TaVAl [Imma], neutral V-on-Ta antisite, 36-atom cell, from the pure elements by HSE (remark: doubtful: it includes the strain energy of another functional's geometry) → formation energy E_f 0.95 eV
Ta2NbRh2Co7 [P4mm], neutral Nb vacancy, 48-atom cell, from the pure elements by MACE-MPA-0 (machine-learned potential) → formation energy E_f 3.42 eV
NaBe4As3 [P4/mmm], neutral Be vacancy, 64-atom cell, from the pure elements by PET-OMat-S (machine-learned potential) → formation energy E_f 0.50 eV
SrZnC₂N₄ [P2₁/m], neutral C_Zn defect, 32-atom cell, chemical potentials of the pure elements by LDA (remark: doubtful: it includes the strain energy of another functional's geometry) → formation energy E_f 2.54 eV
Pb4S3Se [Cmmm], neutral Se vacancy, 32-atom cell, from the pure elements by PET-OMat-S (machine-learned potential) → formation energy E_f 2.26 eV
intermetallic TiMo₇ [R3̄m], neutral Mo_Ti defect, 32-atom supercell, Ti-rich conditions by r2SCAN+rVV10 → formation energy E_f 0.61 eV
In4S2Se3Te, neutral Se vacancy (site 2 of 3) in a sheet, 20-atom cell, from the pure elements by r²SCAN → formation energy E_f 1.64 eV
Cs₂PdSeTe [Imm2], neutral Csᵢ defect, 35-atom cell, chemical potentials of the pure elements by HSE (remark: doubtful: it includes the strain energy of another functional's geometry) → formation energy E_f 1.65 eV
intermetallic TaRuPtPd [Pmmm], neutral Vac_Ta defect, 32-atom cell, chemical potentials of the pure elements by PET-OMAD-S (machine-learned potential) → formation energy E_f 3.68 eV
alpha-EuB₃O₆, neutral Vac_B defect (4-fold site), 40-atom cell, chemical potentials of the pure elements by MACE-MPA-0 (machine-learned potential) → formation energy E_f 9.36 eV
Sc₄CuC₂Sb [P6̄m2], neutral Sb_Cu defect, 32-atom cell, chemical potentials of the pure elements by r2SCAN+SOC → formation energy E_f -2.34 eV
intermetallic CrRh₄Ga₃ [R3̄m], neutral Vac_Ga defect (14-fold site), 32-atom cell, chemical potentials of the pure elements by r²SCAN → formation energy E_f 2.59 eV
TiNiSi₄ (titanium nickel silicide) [C2/m], neutral Vac_Ni defect, 36-atom cell, chemical potentials of the pure elements by GGA-PBEsol → formation energy E_f 2.25 eV
Mg₂ScSbO₆ [R3], neutral Vac_O defect (site 2 of 2), 40-atom cell, chemical potentials of the pure elements by SevenNet-0 (machine-learned potential) → formation energy E_f 5.03 eV
GaAl₂N₂P [P1], neutral Vac_Al defect (site 2 of 4), 24-atom cell, chemical potentials of the pure elements by PET-OMat-S (machine-learned potential) → formation energy E_f 3.54 eV
Nb₄AlC₂P [P6̄m2], neutral Al_Nb defect (site 1 of 2), 32-atom cell, chemical potentials of the pure elements by HSE (remark: doubtful: it includes the strain energy of another functional's geometry) → formation energy E_f 2.63 eV
Zn₇S₆Se [Cm], neutral Sᵢ defect, 28-atom cell, chemical potentials of the pure elements by GGA-PBEsol → formation energy E_f 2.08 eV
CsTlO₂ (cesium thallium oxide) [R3̄m], neutral Vac_Cs defect, 28-atom cell, chemical potentials of the pure elements by PET-OMat-S+D3(BJ) (machine-learned potential) → formation energy E_f 2.59 eV
KTiPSe₅ [P1̄], neutral P_Se defect (site 4 of 4), 32-atom cell, chemical potentials of the pure elements by WC (remark: doubtful: it includes the strain energy of another functional's geometry) → formation energy E_f 1.69 eV
RbNaSe [P4/nmm], neutral Se interstitial, 24-atom cell, from the pure elements by HSE (remark: doubtful: it includes the strain energy of another functional's geometry) → formation energy E_f 0.68 eV
ordered In₀.₅Ga₀.₅P [R3̄m], neutral In_P defect (next to 1 P), 32-atom cell, chemical potentials of the pure elements by HSE (remark: doubtful) → formation energy E_f 2.00 eV
CsCrSe₂ (cesium chromium selenide) [R3̄m], neutral Vac_Se defect, 52-atom cell, chemical potentials of the pure elements by r2SCAN+rVV10 (remark: doubtful: it includes the strain energy of another functional's geometry) → formation energy E_f 3.12 eV
SnPt₂SSe₅ [P3m1], neutral Vac_Pt defect (next to 3 S and 3 Se), 36-atom cell, chemical potentials of the pure elements by HSE06+D3(BJ) (remark: doubtful: it includes the strain energy of another functional's geometry) → formation energy E_f 5.46 eV
Sc₄CSb₂ [I4/mmm], neutral Vac_Sc defect (10-fold site), 35-atom cell, chemical potentials of the pure elements by SCAN+rVV10 (remark: doubtful: it includes the strain energy of another functional's geometry) → formation energy E_f 1.44 eV